First-principles data

mBEEF gives Zr_i^× in Sc2ZrGaN (#123) (30 atoms per supercell) a DOS within ~0.4 eV of EF of 0.512 states/eV per atom.
r2SCAN gives TiRuO3 (P21/m) a formation energy per atom of -2.07 eV/atom.
N12 gives the (100) surface of MgGa2SiN4 (I-42m) (6.8 Å film) (remark: doubtful) an E_vac − EF of 5.64 eV.
r2SCAN+rVV10 predicts that Ni3Sb2As2 (P21/c) has a DOS within ~0.4 eV of EF of 0.479 states/eV per atom.
PET-MAD-S 1.6 (machine-learned potential) predicts that RbKC2 (#62) has a Hill-averaged shear modulus GH of 9.90 GPa, a Young's modulus (Voigt–Reuss–Hill average) of 25.64 GPa, a Poisson's ratio (Voigt–Reuss–Hill average) of 0.294, a longitudinal wave speed cL in a polycrystal of 3.750 km/s, a vt (polycrystal) of 2.025 km/s and a ΘD (elastic) of 228.5 K.
HSE03 gives Ru4FeGa5 (#123) a DOS within ~0.2 eV of EF of 0.425 states/eV per atom, a spin polarization near the Fermi level of -20.29 % and a max. atomic spin moment ms of 2.593 μ_B.
G0W0+BSE gives the (0001) surface of Li3As (P63/mmc) (11.7 Å film) a ground-state direct-exciton binding energy of 0.464 eV and an E_opt (first bright exciton) of 2.165 eV.
PBEsol gives SnSi3Ge2C2 (#6) (remark: doubtful: the cell and its end members may not have kept one structure) an enthalpy of mixing ΔH_mix from the Pmm2 end members SnSi5C2 and SnGe5C2 of 29.06 meV/atom.